DFT results

Cd2ZnSeTe2 in I-4m2, shear strain of +2.4% between the [001] and [100] directions | HSE | softest optical mode frequency at q = 0 (negative if unstable) 43.28 cm-1
TiVGe in P4/nmm | r²SCAN | length of lattice vector a 3.569 Å | c-axis length 7.041 Å | calculated density 6.347 g/cm3 | mean nearest-neighbor separation 2.572 Å | d_min(V–first shell) 2.524 Å | first-shell V bond distance (max.) 2.577 Å
VTaNb in I4mm | HSE (remark: without LO-TO splitting) | highest-frequency Γ mode without LO–TO splitting 215 cm-1
Ba2ZrSnN4 in I-4 | HSE | theoretical band gap 3.09 eV
HfZrSi in P4/nmm, on the lattice of HfTiSi | GGA-PBEsol | density of states within about 0.2 eV of the Fermi energy 0.443 states/eV per atom
KNaIn2I4 in P2/m | DD-r²SCANH | theoretical band gap 3.78 eV
In4PAs3 in I-42m | PET-OMAD-S (machine-learned potential) | C44 36.34 GPa | Hill-averaged Poisson ratio 0.291 | estimated Vickers hardness (empirical correlation) 4.061 GPa | polycrystalline P-wave velocity 4.114 km/s | transverse sound velocity vt of the polycrystalline aggregate 2.233 km/s | Debye temperature from elastic constants 245.7 K
Ba2PtAu in Amm2 | r²SCAN | softest optical mode frequency at q = 0 (negative if unstable) 46.60 cm-1